First-principles data

Formula	Space group	Case	Theory	Remark	Semilocal electron affinity [eV]	Semilocal ionisation energy [eV]
Sr3SbBO3	P63/mmc	(11-28) surface	r2SCAN+rVV10	about 1.3 eV less on a face of like energy	1.42	3.98